{"compound": "ML MoSe2 contacted by VSe2", "method": "r2SCAN+rVV10 with HSE06 band edges", "remark": "this method failed a lab check: a barrier's change between two contacts, against spectra", "Φ_Bn [eV]": 1.21, "Φ_Bp [eV]": 0.591}
{"compound": "ML arsenene contacted by 1T-TaS2", "method": "r2SCAN+rVV10 with HSE06 band edges", "remark": "this method failed a lab check: a barrier's change between two contacts, against spectra", "Φ_Bn [eV]": 1.31, "Φ_Bp [eV]": 0.795}
{"compound": "tetragonal ZrO2(100) contacted by ZrB12(100), coincidence cell 3", "method": "r2SCAN+rVV10 with HSE06 band edges", "remark": "this method failed a lab check: a barrier's change between two metals on one substrate", "Φ_Bn [eV]": 1.20, "Φ_Bp [eV]": 4.49}
{"compound": "CaO(100) contacted by TaC(100)", "method": "r2SCAN+rVV10 with HSE06 band edges", "remark": "this method failed a lab check: a barrier's change between two metals on one substrate", "Φ_Bn [eV]": 1.56, "Φ_Bp [eV]": 3.75}
{"compound": "cubic C(110) contacted by Fe(110)", "lab value": "Fe on C (diamond): Schottky barrier for holes 0.54 eV ((001) face, hydrogen-terminated surface, I-V)", "method": "r2SCAN+rVV10 with HSE06 band edges", "remark": "this method failed a lab check: a barrier's change between two metals on one substrate", "Φ_Bn [eV]": 4.02, "Φ_Bp [eV]": 1.29}
{"compound": "Ir(001) on Ti-ended PbTiO3(100) (tetragonal perovskite structure)", "method": "r2SCAN+rVV10 with HSE06 band edges", "Φ_Bn [eV]": 0.997}
{"compound": "Fm-3m Ag(111) on R-3m Ba3Nb2O8(0001)", "method": "r2SCAN+rVV10 with HSE06 band edges", "remark": "this method failed a lab check: a barrier's change between two metals on one substrate", "Φ_Bn [eV]": 3.77, "Φ_Bp [eV]": 2.42}
{"compound": "LiF(100) contacted by Ir(100)", "method": "r2SCAN+rVV10 with HSE06 band edges", "remark": "this method failed a lab check: a barrier's change between two metals on one substrate", "Φ_Bn [eV]": 6.54, "Φ_Bp [eV]": 5.31}
{"compound": "MgWO4(−111)–Mo(110) interface", "method": "r2SCAN+rVV10 with HSE06 band edges", "Φ_Bn [eV]": 0.989}
{"compound": "ML SnSe2 contacted by VS2", "method": "r2SCAN+rVV10 with HSE06 band edges", "remark": "this method failed a lab check: a barrier's change between two contacts, against spectra", "Φ_Bn [eV]": 0.453, "Φ_Bp [eV]": 0.982}
{"compound": "ML MoTe2 contacted by Ti(0001)", "method": "r2SCAN+rVV10 with HSE06 band edges", "remark": "this method failed a lab check: a barrier's change between two contacts, against spectra", "Φ_Bn [eV]": 0.641, "Φ_Bp [eV]": 0.735}
{"compound": "SnF4(001) contacted by NbPd3(001)", "method": "r2SCAN+rVV10 with HSE06 band edges", "remark": "this method failed a lab check: a barrier's change between two metals on one substrate", "Φ_Bn [eV]": 0.00461, "Φ_Bp [eV]": 5.54}
{"compound": "a-Si0.9B0.1O1.95–GaN interface", "method": "r2SCAN with hybrid band edges", "remark": "a learned potential made the glass; this method failed a lab check: barrier for electrons", "conduction-band offset (Si0.9B0.1O1.95 minus GaN) [eV]": 4.05}
{"compound": "ZnGeP2(110) contacted by WSi2(101)", "method": "r2SCAN+rVV10 with HSE06 band edges", "remark": "this method failed a lab check: a barrier's change between two metals on one substrate", "Φ_Bn [eV]": 0.953, "Φ_Bp [eV]": 0.915}
{"compound": "Li2Te(111) contacted by β-MoTe2(001)", "method": "r2SCAN+rVV10 with HSE06 band edges", "remark": "this method failed a lab check: a barrier's change between two metals on one substrate", "Φ_Bn [eV]": 2.86, "Φ_Bp [eV]": 0.0627}
{"compound": "BAs(110) contacted by Ti5Si4(101), coincidence cell 2", "method": "r2SCAN+rVV10 with HSE06 band edges", "remark": "this method failed a lab check: a barrier's change between two metals on one substrate", "Φ_Bn [eV]": 1.21, "Φ_Bp [eV]": 0.549}
{"compound": "Fm-3m Au(111) on F-43m BeS(110)", "method": "r2SCAN+rVV10 with HSE06 band edges", "remark": "this method failed a lab check: a barrier's change between two metals on one substrate", "Φ_Bn [eV]": 1.69, "Φ_Bp [eV]": 2.39}
{"compound": "Pb on Cd2SeTe(001)", "method": "r2SCAN with HSE06 band edges", "remark": "this method failed a lab check: a barrier's change between two contacts on one III–V crystal; this method failed a lab check: a barrier's change between two nitrides or other such compounds on Si or Ge", "Φ_Bn [eV]": -0.0548, "Φ_Bp [eV]": 1.15}
{"compound": "BP(100) contacted by NbC(100)", "method": "r2SCAN+rVV10 with HSE06 band edges", "remark": "this method failed a lab check: a barrier's change between two metals on one substrate", "Φ_Bn [eV]": 1.26, "Φ_Bp [eV]": 0.692}
{"compound": "Fm-3m Au(111) on P42/mnm SnO2(110), fit 4", "lab value": "Au on SnO2: Schottky barrier for electrons 0.98 eV (298 K, photoresponse)", "method": "r2SCAN+rVV10 with HSE06 band edges", "remark": "this method failed a lab check: a barrier's change between two metals on one substrate", "Φ_Bn [eV]": -0.0578, "Φ_Bp [eV]": 2.91}
{"compound": "Fm-3m Cu(110) on Fm-3m SrO(100), fit 2", "method": "r2SCAN+rVV10 with HSE06 band edges", "remark": "this method failed a lab check: a barrier's change between two metals on one substrate", "Φ_Bn [eV]": 1.45, "Φ_Bp [eV]": 3.32}
{"compound": "BeTe(110) covered by W", "method": "r2SCAN with HSE06 band edges", "remark": "this method failed a lab check: a barrier's change between two contacts on one III–V crystal; this method failed a lab check: a barrier's change between two nitrides or other such compounds on Si or Ge", "Φ_Bn [eV]": 1.41, "Φ_Bp [eV]": 0.999}
{"compound": "a-Si0.8Sr0.2O1.8–GaN interface", "method": "r2SCAN with hybrid band edges", "remark": "a learned potential made the glass; this method failed a lab check: barrier for electrons", "conduction-band offset (Si0.8Sr0.2O1.8 minus GaN) [eV]": 3.20}
{"compound": "CaO(100) contacted by Ni2B(101)", "method": "r2SCAN+rVV10 with HSE06 band edges", "remark": "this method failed a lab check: a barrier's change between two metals on one substrate", "Φ_Bn [eV]": 2.16, "Φ_Bp [eV]": 3.15}